First-principles data

With HSE06 on r2SCAN geometries, we obtain for an O atom (bonded to 1 In, 1 Ga and 1 Zn; 3.99 Å from the defect) at interstitial H (charge +1; as a hydroxyl; nearest metals Zn at 2.4 Å, Zn at 2.6 Å, In at 2.7 Å, Ga at 3.0 Å and In at 3.0 Å) in amorphous InGaZnO4 (cooled at 270 K/ps) (remark: such values missed their lab check; a learned potential made the glass; includes a lasting rearrangement of the glass) a ¹⁷O quadrupole coupling constant (C_Q) of 5.38 MHz.
Calculations on the reaction Si-O + H2O → Si-OH + H-O of one molecule with one Si-O bond in a-SiO2 after densification (for one 1.65 Å Si–O bond chosen for its low-energy transition state, attacked Si coordinated by 4 O, leaving O by 2 Si, Si–O–Si angle 123°) with r2SCAN+rVV10 (remark: the glass is a bond-switching model) yield a change in zero-point energy on forming the prereaction complex from the gas-phase molecule and the empty glass of 0.13 eV, a zero-point energy correction to the transition-state energy relative to the free gas and the empty glass of 0.00 eV and a zero-point energy correction to the reaction energy (relative to the free gas and the empty glass) of 0.11 eV.